{"formula": "cubic Fe7Ta4Si6", "sg": "No. 229", "xc": "GGA-PBE", "formation enthalpy [eV per atom]": -0.51}
{"formula": "rhombohedral CsSb2O3Br", "sg": "No. 160", "xc": "r2SCAN+rVV10", "volume per atom [Å3/atom]": 25.9}